Simulation summary

Crystal & Symmetry & Case & Method & Remark & Result \\
\hline
SrCaOBrCl & C2/m & (001)-oriented surface & r²SCAN & - & γ$_{surf}$ 0.35 J/m² \\
AgCuMgSiTe$_{4}$ & Pc & - & HSE & - & calculated energy band gap 1.78 eV \\
Sc4TaC4 & C2/m & - & GGA-PBEsol & the magnetic order is undecided & magnetic moment 0.10 μ_B/atom \\
CsRh$_{28}$Te$_{4}$ & P4/mmm & - & r2SCAN, for its lowest face & - & surface energy γ 0.18 J/m²; electron work function 1.21 eV \\
La$_{3}$InO$_{6}$ & Cmc2$_{1}$ & - & r2SCAN+rVV10 & - & vertical energy gap from the conduction band edge to the next band up 1.35 eV; minimum VB1–VB2 splitting over states near the VBM 0.00 eV; smallest principal effective mass of holes 2.16 m_0; largest principal effective mass of holes 16.06 m_0; abs(E$_{v}$↑ − E$_{v}$↓) 0.00 eV; energy separation to the next band at the valence band maximum 0.11 eV \\
RbSc$_{3}$Ti$_{2}$N$_{6}$ & P$\bar{3}$m1 & - & r²SCAN & - & magnetic moment 0.00 μ_B/atom \\
CsHfTe$_{2}$ & R$\bar{3}$m & (0001)-oriented surface & r2SCAN+rVV10 & - & work function Φ 2.01 eV \\
Mo4Co3 & P6/mmm & - & r²SCAN & - & lowest E$_{f}$ (antisite pair) 0.62 eV \\